Ho2CCl2 [P-3m1] was studied in the Bethe-Salpeter equation for an X-ray absorption spectrum (on r2SCAN's bands), where its X-ray absorption cross section at the first maximum of the chlorine K edge from the Bethe–Salpeter equation equals 0.17 Mb.
K5AuCl4 [C2/m] was studied in the Bethe-Salpeter equation for an X-ray absorption spectrum (on r2SCAN's bands) (remark: at one of Cl's 2 sites), where its X-ray absorption cross section at the first maximum of the chlorine K edge from the Bethe–Salpeter equation equals 0.20 Mb.
GeH3Cl [Cmc21] was studied in the Bethe-Salpeter equation for an X-ray absorption spectrum (on r2SCAN's bands), where its X-ray absorption cross section at the first maximum of the chlorine K edge from the Bethe–Salpeter equation equals 0.22 Mb.
GaTeCl [Pnnm] was studied in the Bethe-Salpeter equation for an X-ray absorption spectrum (on r2SCAN's bands), where its X-ray absorption cross section at the first maximum of the chlorine K edge from the Bethe–Salpeter equation equals 0.16 Mb.